Calculated properties

crystal; space group; case; theory; remark; result
gas-phase reaction Ga(OEt) → GaH + MeCHO; -; -; CCSD(T)//PBE0-D3(BJ); "not checked against measurements; the saddle lies below the separated products"; ΔH^‡(298 K), single step 167.8 kJ/mol
twin boundary along (433) in the β phase of tin; -; -; RPBE; "the same calculation in r2SCAN missed its lab check; a lower structure may exist; may depend on the cell's size; the boundary is a wide layer; sensitive to the k-points"; grain boundary energy 0.172 J/m2
a-InGaZnO4 (low density, 5.24 g/cc); -; 96 O atoms, melt-quench model no. 3, without defects; r²SCAN; "not checked against measurements; a learned potential made the glass"; "mean initial-state 1s binding energy of the 4 O atoms bound to 3 In minus that of all O atoms -0.18 eV; mean initial-state ΔEB(O 1s) for the 6 sites with 3 In + 1 Zn coordination (zero at the mean of all O sites) -0.14 eV; mean initial-state ΔEB(O 1s) for the 12 sites with 1 In + 2 Ga coordination (zero at the mean of all O sites) 0.05 eV; mean O 1s core-level binding-energy shift for the 5 sites with 1 In, 2 Ga and 1 Zn nearest neighbors (initial state, relative to the mean of all O sites) 0.19 eV; mean O 1s core-level binding-energy shift for the 9 sites with 1 In, 1 Ga and 1 Zn nearest neighbors (initial state, relative to the mean of all O sites) -0.15 eV; mean initial-state ΔEB(O 1s) for the 5 sites with 1 In + 2 Zn coordination (zero at the mean of all O sites) -0.45 eV"
monoclinic zirconia; P2_1/c; Al incorporated on the Zr sublattice (Al_Zr), charge 0, spin 1/2, about C1 symmetry, nucleus: Zr with 7 O at 2.03 to 2.34 Å, 2.34 Å from the atom with the most spin; DD-PBE0 on HSE06 geometries; "a lower, rearranged state exists; the isotropic part lacks core polarization"; anisotropic component (A∥ − A_iso)/2 of the ⁹¹Zr hyperfine tensor 0.60 MHz
Ga dangling bond (backed by three N) with added H near the interface of Al2O3 on Al0.25Ga0.75N(0001); -; depth 0.8 Å in the Al0.25Ga0.75N, Ga-polar (0001) face against Al2O3, interface 1; r²SCAN; "one site in one model; a lower structure may be missing; the passivant doesn't stay bonded at the defect; the defect moves or rebonds away from this site; not checked against measurements"; "dissociation energy for release of a free H atom, defect charge q = +1 in both initial and final states 1.10 eV; energy gain upon attaching an isolated hydrogen atom with the electron chemical potential at the VBM of Al0.25Ga0.75N 2.69 eV"
Cr adatom on a free-standing 1H-WSe2 monolayer with a V_Se2 column vacancy (top and bottom Se of the same column missing); -; -; HSE06+rVV10 on r²SCAN+rVV10 geometries; "the same calculation in r2SCAN+rVV10 missed its lab check; the top is a crossing of two electronic states"; "ETS (through-sheet penetration, free atom = 0) 0.80 eV; energy difference between the penetration transition state and an adatom on the pristine sheet, positive if the transition state is higher 1.55 eV"
one N atom replacing one O atom in amorphous In-Ga-Zn oxide (In:Ga:Zn atomic ratio 4:1:1); -; O site, defect-free cell: d(O–Ga) = 2.00 Å, d(O–Zn) = 2.07 Å, d(O–In) = 2.27, 2.30 Å; DD-PBE0; "a learned potential made the glass; not checked against measurements, and a related check on crystals missed; a single hole may be bound too weakly; one site in one model; includes a lasting rearrangement of the glass"; "(+/0) CTL below the CBM 0.23 eV; (0/−) CTL below the CBM 0.85 eV; (+/0) CTL above the VBM 2.89 eV; (0/−) CTL above the VBM 2.26 eV"
4H-silicon carbide; -; P–F complex (P_Si–F_C), 4H polytype, charge 0, on the Si site with 4 C at 1.89 to 1.90 Å and the C site with 4 Si at 1.89 Å; r²SCAN; -; "net atomic charge from Bader analysis for one C atom 2.3 Å from the center of the defect -2.43 e; net atomic charge from Bader analysis for one Si atom 2.3 Å from the center of the defect 2.25 e; Bader charge of one Si atom 2.5 Å from the defect center (lower value of the 2 types at that distance) 1.90 e; q_Bader(Si) for one atom 2.5 Å from the defect center (higher of 2 distinct values at this distance) 2.86 e; net atomic charge from Bader analysis for one C atom 2.5 Å from the center of the defect -2.46 e; net atomic charge from Bader analysis for one C atom 2.8 Å from the center of the defect -2.47 e"
substitutional W at a site 2.2 Å below the Rh(111) surface; -; -; BEEF-vdW on rescaled rev-vdW-DF2 geometries; the same calculation in rev-vdW-DF2 missed its lab check on pure metals; "substitution energy of W for Rh relative to bulk W and bulk Rh -1.51 eV; ΔE_seg (this site minus the equivalent site at 4.3 Å depth) -0.47 eV"
tetragonal tungsten disilicide (WSi2); I4/mmm; C11b-type, sheared along [100] on the (010) plane, remaining stresses relaxed to zero; r²SCAN; past the first instability in r2SCAN; "ΔV/V0 at shear strain γ = 17.5% 3.3 %; ΔV/V0 at shear strain γ = 21% 4.7 %; ΔV/V0 at shear strain γ = 24.5% 6.2 %; ΔV/V0 at shear strain γ = 28% 7.8 %; ΔV/V0 at shear strain γ = 29.8% 8.7 %; ΔV/V0 at shear strain γ = 31.5% 9.2 %"
anatase TiO2:Mg,W (1 Mg and 1 W at Ti sites, 8-formula-unit cell); -; lowest-energy config. found, stress = 0, SG P-42m, ideal anatase axes, a ≤ b; PBEsol on r²SCAN+rVV10 geometries; not checked against measurements; "average BEC of W along a 5.93 e; ⟨Z*bb⟩ of W 5.93 e; average Born effective charge of W along the c axis 7.55 e; average BEC of O along a -3.01 e; ⟨Z*bb⟩ of O -3.01 e; average Born effective charge of O along the c axis -2.66 e"
ZrO2:Si (Pca2₁, Si on 3.12% of cation sites); -; cell and ions relaxed to zero stress, single Zr31SiO64 SQS cell, single-domain state, 1 along the long axis, 3 along P measured from the fluorite phase; r²SCAN; not checked against measurements; "piezoelectric coefficient e33 -1.68 C m⁻²; piezoelectric coefficient e31 -2.21 C m⁻²; piezoelectric coefficient e32 -1.96 C m⁻²; piezoelectric coefficient e15 -0.45 C m⁻²; piezoelectric coefficient e24 0.85 C m⁻²"
β-silicon nitride; P6_3/m; As incorporated on the Si sublattice (As_Si), defect charge -1, off-center As resembling an interstitial next to a vacancy, scattering by free carriers excluded, 1e20 defects per cm³; PBEsol (partly with r²SCAN force constants) + T-matrix and Boltzmann transport; "the same calculation in r2SCAN missed its lab check on dopants that give free carriers; the defect's scattering is probably a little low; may not be converged in the phonon mesh; this method makes the pure crystal's conductivity far too high"; "lattice thermal conductivity perpendicular to the c axis at 300 K 53.5 W/m·K; lattice thermal conductivity along the c axis at 300 K 96.3 W/m·K"
the reaction AlH3I* + Cu* → AlH2I* + CuH* on Al-terminated θ-CuAl2(001); -; -; harmonic transition-state theory on RPBE//rev-vdW-DF2; -; log10(k_rev/s⁻¹) at 300 °C, per site at unit coverages 11.0
MoO2Br2 adsorbed on the Mo(110) surface precovered with 10.7 × 10^14 H atoms/cm²; -; in-plane cell area 1.12 nm²; r²SCAN+rVV10//rev-vdW-DF2; "the same calculation in rev-vdW-DF2 missed its lab check on clean surfaces; it may split as it lands"; "adsorption energy, with more negative values meaning stronger binding -4.93 eV; E_ads − E_ads(clean surface), positive if weaker 1.12 eV"
Ta-substituted 2H-MoSe2 (P63/mmc, 12.5% of the Mo sublattice, 2.0×10²¹ dopants/cm³); -; layered crystal in bulk form, neutral dopant superlattice, r2SCAN+rVV10 cell parameters of the undoped host, SOC excluded; TASK on r²SCAN+rVV10 geometries; the same calculation in HSE06 missed its lab check; "m_opt (pristine host, rigid-band model, equal hole density) 1.01 m₀; unscreened plasma energy of the undoped host in the rigid-band approximation at the same hole concentration 1.66 eV"
H2O adsorbed on Sc/Si-terminated ScSi(010) (axes c < a < b); -; -; rev-vdW-DF2; this method missed its lab check on binding energies; "harmonic Gibbs free energy of adsorption at 10 Pa and 200 °C 0.21 eV; harmonic Gibbs free energy of adsorption at 10 Pa and 300 °C 0.42 eV; harmonic Gibbs free energy of adsorption at 10 Pa and 400 °C 0.63 eV"
SiOCH model surface of methylated a-SiO2 (2.8 Si-CH3/nm², 1.4 OH/nm²); -; reaction O-H* + HBpin → O-B(pin)* + H2 (HBpin = pinacolborane), A = 1.45 nm², P = 10 Pa; transition-state theory on optB88-vdW//r²SCAN+rVV10; "not checked against measurements; one patch of a glass that a learned potential made; the slab may have a lower form"; "activation energy from the local Arrhenius slope for gaseous product desorption at 250 °C 0.04 eV; log10 of the desorption rate constant of the gaseous product in s⁻¹ at 250 °C 11.5"
[Sr(C5H7O2)(H2O)6]⁺ in aqueous solution; -; "dodecahedral, singlet, ligand bound by 2 carbonyl O; ligand, in any protonation state: acetylacetonate"; B3LYP-D4/C-PCM with no outer waters; -; "shortest bond length from Sr to the ligand's carbonyl O 2.484 Å; longest bond length from Sr to the ligand's carbonyl O 2.533 Å; minimum Sr–O(H2O) bond distance 2.613 angstrom; length of the longest strontium–water bond 2.733 angstrom"
gas-phase dissociative ionization e⁻ + Ni(MeCp)2 → Ni(MeCp) + MeCp⁺ + 2 e⁻; -; -; ωB97M-V//ωB97X-D3(BJ); "not checked against measurements; a ground state's spin is unsure"; thermochemical threshold at 0 K 11.42 eV
fluorinated rutile SnO2(110), with 4.7 terminal F and 4.7 bridging F per nm²; -; etch step *SnF + *O + HF(g) + HF(g) → *SnF-F + *O-H + HF(g) (HF splitting its H-F bond over SnF and O, with a second HF as the proton's relay), simulation cell of 1.29 nm²; HSE06-D3(BJ)//r²SCAN+rVV10; "sensitive to the slab's thickness; the saddle covers only a later part of the step"; calculated band gap of the thin slab at the transition state, including surface states 3.22 eV
an adlayer of PtCp on Si-terminated PtSi(011) (axes b < a < c); -; 1.58 nm² cell; RPBE//rev-vdW-DF2; "not checked against measurements; lies above a mixture of thinner and denser layers in rev-vdW-DF2"; E_f per adsorbate at 1.3 nm⁻² (average, referenced to Pt(s), CH4(g) and H2(g)) 6.03 eV
cubic zirconium nitride (ZrN); Fm-3m; free-standing 0.78 nm diameter [100] nanowire, 18 atoms per unit cell, composition Zr9N9, T = 300 K, transport along the wire axis; PBEsol on rescaled r²SCAN geometries; not checked against measurements; "conductance in the ballistic limit 6.35 G₀; ballistic conductance per unit cross-sectional area 1.06 ×10¹⁵ S/m²; ballistic conductance per unit area relative to bulk 0.998; relative conductivity σ/σ_bulk (constant-τ approximation, same τ for both) 0.808"
gas-phase ion-pair formation e⁻ + OEt → MeCHO⁺ + H⁻ + e⁻; -; parent molecule: ethoxyl radical; CCSD(T)//ωB97X-D3(BJ); "not checked against measurements; a structure keeps a stray imaginary mode"; thermochemical threshold at 0 K 10.12 eV
CaF2; Fm-3m; Zr on Ca's site; r²SCAN; the spin is unsure; "unpaired-spin count for q = +2 0.0; unpaired-spin count for q = +1 1; unpaired-spin count for q = 0 2; μ_Zr in the PAW sphere at defect charge state q = +1 0.76 μ_B; μ_Zr in the PAW sphere at defect charge state q = 0 1.38 μ_B"
polar o-phase (Pca21) Hf0.5Zr0.5O2 (111) film with 5 layers of metal ions and vacuum on both sides; -; polar axis along c, alternating Hf/Zr layers, 1 F⁻ added to the positive face and 1 F substituted for O on the negative face per 1×2 cell (91 Å²); LDA on r²SCAN+rVV10 geometries; not checked against measurements; "parent bulk phase energy with the monoclinic (P21/c) bulk set to zero 43.3 meV per cation; vacuum level difference between the polar faces (positive minus negative) -0.54 eV"
monoclinic hafnium oxide; -; Co in an interstitial position (Co_i); HSE06; "a lower state may be missing; this method missed its lab check"; "highest stable charge state 3 e; lowest stable net charge -1 e"
S at the (10-12)[1-210] symmetric tilt boundary in hexagonal close-packed Ru; -; substitutional at Ru site, 5.84 solute atoms/nm²; LAK + Landauer transport; "the same calculation in r2SCAN missed its lab check on pure metals' clean boundaries; may not be converged"; "solute-induced increase in specific grain boundary resistance -0.060 fΩ m²; specific resistance (resistance × area) 0.490 fΩ m²; mean probability of electron backscattering at the interface 46.1 %; area-normalised Landauer conductance, G/A 0.9410 ×10¹⁵ S/m²"
polar orthorhombic (space group No. 29) ZrO2 with Sn on 6.25% of cation sites and uncompensated V_O on 1.56% of the O sublattice; -; σ = 0, single SQS configuration, Zr30Sn2O63; r²SCAN; not checked against measurements; "mean static dielectric constant at fixed strain 26.5; average high-frequency dielectric constant ε∞ 5.11; εa at fixed strain (static, long axis) 22.0; clamped static relative permittivity along b 27.9; static dielectric constant along the polar c axis at fixed strain 29.5"
SiGe; F-43m; recoiling Ge atom, bonded to 4 Si, 144-atom cell at 0 K, kicked along [0.17 -1 0.01], 48° from pointing at a bonded neighbour, on a line that passes 1.6 Å from the Si atom 4.3 Å ahead; r²SCAN molecular dynamics; -; "maximum displacement of the primary knock-on atom after a recoil of 18.8 eV 5.69 angstrom; maximum displacement of the primary knock-on atom after a recoil of 20.6 eV 6.13 angstrom"
unimolecular decomposition of SbClBr(g) to SbBr(g) and Cl(g); -; -; CCSD(T)//ωB97X-D3(BJ); not checked against measurements; bond dissociation energy at 0 K 3.11 eV
transition state of the gas-phase ligand exchange TiCl4 + SiH3N(CH3)2 → Ti(N(CH3)2)Cl3 + SiH3Cl; -; on the singlet potential energy surface; ωB97X-D3(BJ); -; "imaginary frequency magnitude 134 cm⁻¹; Hirshfeld fragment charge (first reactant) -0.07 e"